Within r2SCAN, weberite-type La$_{3}$TaO$_{7}$ is found to have an elongation ratio of the Wulff shape of 1.11, an equilibrium morphology flatness of 1.05, a percentage of total facet area from the dominant form in the equilibrium morphology of 50 %, an average surface energy of the equilibrium crystal shape of 0.97 J/m^2, a formation energy of a 5-nanometer particle of -3.523 eV/atom and a Wadell sphericity of the Wulff polyhedron of 0.88.
Hf6C5O (space group C2/m) was studied in r2SCAN, where its elongation ratio of the Wulff shape equals 1, its equilibrium morphology flatness equals 1.001, its average surface energy of the equilibrium crystal shape equals 1.80 J/m^2, its formation energy of a 5-nanometer particle equals -1.214 eV/atom and its Wadell sphericity of the Wulff polyhedron equals 0.81.